Computed values

interstitial C atom at the asymmetric Σ75 interface joining (3 -4 0) and (2 -11 10) faces of fcc Ir grains, 52.2° misorientation, site 51 of 160, sorted from most to least stable with an ML potential, 0.9 solute atoms nm⁻² / DFT-r2SCAN / shortest C-Ir distance: 1.92 Å / Bader charge of the C solute: -0.54 e / Voronoi volume of the C solute: 10.2 Å³